Task: estimate the DD-r²SCANH with spin-orbit coupling result for spinel CdAl2S4 (Fd-3m).
Answer: DD-r²SCANH direct–fundamental gap difference Eg,dir − Eg 0.00 eV

Q: What does r2SCAN give for a (101) slab of Zn4Sn2O7(O3) (Imm2)?
A: The surface energy γ is 0.65 J/m².

Q: What does r2SCAN give for the (100) surface of Lu2TiO5 (Cmcm)?
A: The surface energy γ is 0.86 J/m².

Q: What does r²SCAN+DMFT at 600 K with J = 0.55 eV and a fixed double counting, paramagnetic, with an assumed rate for phonons give for hexagonal Mn3Ga (j: 0.55, double counting: fixed, bands: r2scan, kelvin: 600)?
A: The paramagnetic ρ_DMFT(600 K) is 117 μΩ cm and the DMFT thermopower in the paramagnetic state at 600 K is -0.1 μV K⁻¹.

Q: What does r2SCAN give for fluorite-type PtGa2?
A: The mass density is 10.63 g/cm³, the energy above the convex hull of competing phases is -44 meV atom⁻¹, the atomization energy per atom is 4.42 eV atom⁻¹ and the DOS at EF is 0.36 per eV per atom.

Q: What does HSE06 with spin-orbit coupling give for PbBiO2Br (I4mm)?
A: The HSE06 band gap including spin–orbit coupling is 2.33 eV.

Q: What does r²SCAN+rVV10 give for K2GeSe4 (P2_1/c)?
A: The net spin moment is 0.00 μB per atom.

Task: estimate the r²SCAN+rVV10 result for SrLaTe2 (R-3m).
Answer: atomic volume 35.0 Å³ per atom

Task: estimate the HSE06 result for PbB2Se4 (I422).
Answer: formation energy per atom -0.29 eV atom⁻¹

Task: estimate the r2SCAN result for HfV2Ga4 (I4/mmm).
Answer: bulk modulus B0 129 GPa

Task: estimate the r2SCAN result for Cu2Mn3TiS8 (R-3m).
Answer: mass density 4.03 g/cm³, energy above the convex hull of competing phases 5 meV atom⁻¹, atomization energy per atom 4.20 eV atom⁻¹ and DOS at EF 0.39 per eV per atom

Q: What does r2SCAN give for Pd3Ge4 (R-3m)?
A: The net spin moment is 0.00 μB per atom.

Q: What does DD-r²SCANH with spin-orbit coupling give for KAg2AsO4 (I-42m)?
A: The calculated VBM–CBM gap is 2.95 eV.

Task: estimate the optB86b-vdW result for SiNCl (Pca2_1).
Answer: formation energy per atom -1.31 eV atom⁻¹

Q: What does ensemble Monte Carlo (on r²SCAN's valleys corrected by HSE06) give for wurtzite-stannite Cu2MgSiSe4?
A: The average electron transit velocity for the first 50 nm traveled in a 100 kV/cm field is 2.49 10⁷ cm/s and the v_drift (electrons, F = 100 kV/cm) is 0.85 10⁷ cm/s.

Q: What does r²SCAN+D4 give for HfS2Br2 (C2/m)?
A: The highest directional κL at 300 K (r2SCAN+vdW) is 6.0 W/mK.